First-principles data

Si2Cl6 adsorbed on a full inhibitor layer of (dimethylamino)trimethylsilane (bound by SiMe3(NMe2) + H* → SiC3H9* + C2H7N; 2.8 per nm²) on a-SiO2 slab with 4.1 surface OH per nm² (slab cell with a surface area of 1.45 nm²) was studied in r²SCAN+rVV10 (remark: not checked against measurements; one patch of a glass that a learned potential made; the slab has a lower form), where its molecular adsorption energy (negative if bound) equals -0.50 eV.